Calculated properties

Crystal & Symmetry & Method & Mass density [g/cc] & Mean NN distance [Å] & Lattice parameter a [Å] & avg. distance from P to its 8 NNs [Å] & avg. distance from N to its 8 NNs [Å] \\
\hline
Li$_{4}$Zn$_{4}$P$_{3}$N & P-43m, cubic & GGA-PBEsol & 3.932 & 2.244 & 5.510 & 2.447 & 2.231 \\